With r2SCAN with HSE06 band edges, we obtain for Cd on Ba's site in Ba2Cu2Cd2S5 (C2/m) a number of unpaired electrons in the +1 charge state of 1, a number of unpaired electrons in the 0 charge state of 0.00, a number of unpaired electrons in the -1 charge state of 1 and a number of unpaired electrons in the -2 charge state of 0.00.
Calculations on interstitial Ar in HfO2 (Pca21) (in the growth that favours it most) with r2SCAN with HSE06 band edges yield a formation energy at the VBM for charge state -2 of 17.20 eV.